Computed values

BaMg11Al (C2/m), (13-1) surface / r2SCAN / γ_surf: 0.77 J m-2
Rb3BP2 (C2/c), (111) surface plane / r2SCAN+rVV10 / γ_surf: 0.31 J m-2
AgZn2AlSe4 (I-4), (211) surface plane / r2SCAN / γ_surf: 0.51 J m-2
SrInBi (Pnma), (101) surface plane / r2SCAN+rVV10 / γ_surf: 0.62 J m-2
Ba2OTe (P4/nmm), (001) surface plane / r2SCAN / γ_surf: 0.21 J m-2
BaLaAgTe3 (Cmcm), (001) surface plane / r2SCAN / γ_surf: 0.44 J m-2
La2MgIrO6 (P21/c), (111) surface / r2SCAN / γ_surf: 1.40 J m-2
Ag2CdSiTe2S2 (C2), (100) surface plane / r2SCAN+rVV10 / γ_surf: 0.36 J m-2
Ti6ON2 (Pnnm), (111) surface plane / r2SCAN / γ_surf: 2.49 J m-2
Ti3IrO (Cmcm), (131) surface plane / r2SCAN / γ_surf: 2.06 J m-2
Sr2CuGeSi2 (Fmmm), (011) surface plane / PBEsol / γ_surf: 1.02 J m-2
Zr4ZnSi (P4/mcc), (332) surface plane / r2SCAN / γ_surf: 1.91 J m-2
Cs2Zn3SnP4 (Ibam), (001) surface plane / r2SCAN / γ_surf: 0.27 J m-2
Cd7Pb2 (R-3m), (01-18) surface plane / r2SCAN / γ_surf: 0.47 J m-2
V3Si2O8 (Cmce), (010) surface / r2SCAN / γ_surf: 1.85 J m-2
YAgS2 (R3m), (10-11) surface / r2SCAN / γ_surf: 0.52 J m-2
Ba3VO5 (I4/mcm), (100) surface plane / r2SCAN+U+rVV10 / γ_surf: 0.87 J m-2
Na3Mg2F7 (I4/mmm), (001) surface / r2SCAN+rVV10 / γ_surf: 0.54 J m-2
TaSeS (P3m1), (0001) surface / r2SCAN+rVV10 / γ_surf: 0.21 J m-2
Pt3Sn2Sb4 (Pm), (101) surface plane / PBEsol / γ_surf: 1.08 J m-2
LaMg6Ge2 (P-3m1), (10-10) surface plane / r2SCAN / γ_surf: 0.63 J m-2
Ag2BeSnS4 (I-4), (101) surface / r2SCAN+rVV10 / γ_surf: 0.58 J m-2
RuZn4 (I4/m), (110) surface plane / r2SCAN / γ_surf: 1.13 J m-2
Ta2V3Ge (P63/mmc), (21-30) surface / r2SCAN / γ_surf: 2.59 J m-2